Calculations on Ir2NiHf [P4/mmm, #123] with r2SCAN yield a Ni quadrupolar coupling constant C_Q (absolute value) of 6.68 MHz and a highest NQR transition frequency for Ni of 3.34 MHz.
With r2SCAN, we obtain for Al2Ga2Ca2Ba [R-3m, #166] a Ca quadrupolar coupling constant C_Q (absolute value) of 1.98 MHz, a highest NQR transition frequency for Ca of 0.425 MHz, a Ga-site V_zz of 1.43 ×10²¹ V/m², a gallium electric field gradient (EFG) asymmetry parameter of 0.00, a Ga quadrupolar coupling constant C_Q (absolute value) of 5.89 MHz and a highest NQR transition frequency for Ga of 2.95 MHz.
Calculations on CuCrHfS4 [Imma] with r2SCAN yield a Cr quadrupolar coupling constant C_Q (absolute value) of 4.18 MHz, a highest NQR transition frequency for Cr of 2.27 MHz, a Hf-site V_zz of 3.65 ×10²¹ V/m², a hafnium electric field gradient (EFG) asymmetry parameter of 0.21, a Hf quadrupolar coupling constant C_Q (absolute value) of 297 MHz and a highest NQR transition frequency for Hf of 63.4 MHz.
With r²SCAN+rVV10, we obtain for KAgHfCl6 [P-31c] a Cl quadrupolar coupling constant C_Q (absolute value) of 11.4 MHz and a highest NQR transition frequency for Cl of 6.16 MHz.